DFT results

Calculations on a neutral silicon antisite on the iron site (14-fold site) in Fe₆BSi₂ in P31m, trigonal (27-atom cell) with HSE06 hybrid DFT yield an electronic DOS in a window of about ±0.4 eV centered on the Fermi energy of 0.250 states/eV per atom, a spin polarization around the Fermi energy of -24.03 %, a net spin magnetisation per cell of 37.78 μB and a maximum site-projected spin moment of 2.807 μB. Calculations on a neutral tin antisite on the niobium site (site 2 of 2) in SnZrNb₂S₈ in P2/m, monoclinic (24-atom cell) with r2SCAN+D3(BJ) yield a mean radial displacement of the defect's first coordination shell (positive outward) of 0.073 Å and a greatest distance moved by any host atom of 0.100 Å. With BEEF-vdW, we obtain for a palladium atom occupying a zinc lattice site in Y₅Zn₂Bi in I4/mcm, tetragonal (1 in 8) an electronic DOS in a window of about ±0.4 eV centered on the Fermi energy of 0.981 states/eV per atom. With DD-r2SCANH, we obtain for AlB4N5 in Imm2 a calculated widest band gap in the vicinity of the Fermi level of 5.552 eV and a calculated ε(lowest unoccupied) − ε(highest occupied) of 5.552 eV.